Calculated properties

Within PET-MAD-S 1.6 (machine-learned potential), TaWGeSi3 (P4mm) is found to have an average volume per atom of 14 Å3/atom.
Within TM, Al2PSb (P3m1) (-1.5% uniaxial strain along [11-20]) is found to have an average volume per atom of 24 Å3/atom.